Q: What does HISS give for a substitutional Co atom in Si-I (spin state with total moment 1 μB for defect charge 0 and 2 μB for defect charge -1) (remark: may be a broken-symmetry spin state; from an extrapolated curve; such barriers missed their lab check, and real ones can be far lower)?
A: The classical thermal barrier for electron capture from the 1D configuration-coordinate model, starting charge state 0 is 0.87 eV and the classical activation energy for hole capture at charge -1, from the CC diagram is 1.00 eV.

Task: estimate the HSE06 result for a H interstitial defect neighboring a H interstitial defect in monoclinic HfO2 (spin state with total moment 1 μB for defect charge -1 and 0 μB for defect charge -2, metastable form of the defect at charge -1) (remark: one charge is never the lowest (negative U); it has rearranged away from the named sites; the pair isn't bound at some charges; the carrier changes its orbital on the way; the host also self-traps holes; from an extrapolated curve; such barriers missed their lab check, and real ones can be far lower).
Answer: classical activation energy for hole capture at charge -2, from the CC diagram 0.28 eV

Task: estimate the HSE06 result for a Rh substitutional on Ga in alpha-GaN (spin state with total moment 1 μB for defect charge +1 and 2 μB for defect charge 0) (remark: from an extrapolated curve; such barriers missed their lab check, and real ones can be far lower).
Answer: classical thermal barrier for electron capture from the 1D configuration-coordinate model, starting charge state +1 0.54 eV and classical activation energy for hole capture at charge 0, from the CC diagram 0.33 eV

Task: estimate the HISS result for Sc on Si's site in β-Si3N4 (P63/m) (net spin 1 μB at charge 0 and 0 μB at charge -1) (remark: from an extrapolated curve; such barriers missed their lab check, and real ones can be far lower).
Answer: classical activation energy for hole capture at charge -1, from the CC diagram 0.01 eV